When MgZn2FeSn2O8 [P2221] is calculated with r2SCAN+U, the atomic volume is 12 Å3/atom. We ran r2SCAN+U+rVV10 on MoCrF7 [C2/c] and found that its atomic volume is 14 Å3/atom. When AuRuTa2 [Pmm2] is calculated with DFT (r2SCAN), the atomic volume is 17 Å3/atom. When TiGaAuS4 [P21/c] is calculated with r2SCAN+rVV10, the atomic volume is 22 Å3/atom.